DFT results

monoclinic Pb2Ti4O9F2 (space group C2/m), biaxially strained by +1% in the (010) plane; optB88-vdW; average electron effective mass 1.62 mₑ
tetragonal Sr2GaO3Br (space group P4/nmm), under 9 GPa pressure; DFT-PBEsol; average electron effective mass 0.51 mₑ
monoclinic GeSi13 (space group Cm), under 1 GPa pressure; DFT (LDA) (remark: doubtful); average electron effective mass 0.25 mₑ
LiLuNiSn (space group F-43m); DFT-PBEsol; average electron effective mass 0.73 mₑ
tetragonal SiO2 (space group I-42d), under 6 GPa pressure; DFT-HSE06; average electron effective mass 0.50 mₑ; vs experimental value: SiO2 (amorphous): electron mass = 0.5 m_e (film, tunnelling effective mass, thermally grown thin oxide, Fowler-Nordheim tunnelling)
orthorhombic MgHgTe2 (space group Pmn2_1), -0.75% [010] uniaxial strain; PBEsol+D3; average electron effective mass 0.08 mₑ
trigonal CdTiSeO6 (space group P-31c); OFR2; average electron effective mass 0.52 mₑ
calcium ferrite-type CaAl2O4, under 8 GPa pressure; EV93; average electron effective mass 0.90 mₑ
Fr2TeCl6 (space group Fm-3m); LAK; average electron effective mass 0.64 mₑ
monoclinic C14H8S6 (space group P2_1/c), under 4 GPa pressure; r2SCAN+D3(BJ); average electron effective mass 1.57 mₑ
SbCl5 (space group P21/c); DFT (LDA); average electron effective mass 1.01 mₑ
rhombohedral Be2HgZn2Se5 (space group R3m), under uniaxial strain of +1.5% in the [11-20] direction, other dimensions fixed; DFT-PBEsol; average electron effective mass 0.11 mₑ